tetragonal NaLiAc2O2Te2 [P4/nmm] by r²SCAN+rVV10 -> net magnetic moment 0.0 μB/atom
tetragonal Bi2O3 [P42/nmc] by r2SCAN -> net magnetic moment 0.0 μB/atom
In2Ge2S5 [Pna21] by r2SCAN -> net magnetic moment 0.0 μB/atom
trigonal NaTi17Ta3C14O10 [P-3m1] by r2SCAN -> net magnetic moment 0.0 μB/atom
LiAgSiS3 [P21/c] by r²SCAN+rVV10 -> net magnetic moment 0.0 μB/atom
KNaCaNbAs3 [Pnma] by r2SCAN -> net magnetic moment 0.0 μB/atom
tetragonal FeTaO4 [I41md] by HSE06 -> net magnetic moment 0.0 μB/atom
monoclinic OsSbP [P21/c] by r²SCAN+rVV10 -> net magnetic moment 0.0 μB/atom
orthorhombic Ru3Ir2ZnSi4 [P212121] by r2SCAN -> net magnetic moment 0.0 μB/atom
CuZnGaO2(SO4) [Cc] by HSE06 -> net magnetic moment 0.0 μB/atom
trigonal AlZrTaO6 [P321] by r2SCAN -> net magnetic moment 0.0 μB/atom
triclinic V13O14 [P-1] by r2SCAN (remark: the magnetic order is undecided) -> net magnetic moment 0.1 μB/atom
hexagonal RbRu2O6 [P63/mcm] by r2SCAN -> net magnetic moment 0.0 μB/atom
Cs2MgS2 [Ibam] by r²SCAN+rVV10 -> net magnetic moment 0.0 μB/atom
tetragonal Mg8Cd7PbSn16P32 [P-4] by HSEsol -> net magnetic moment 0.0 μB/atom
triclinic Al4Nb3O14 [P-1] by r2SCAN -> net magnetic moment 0.0 μB/atom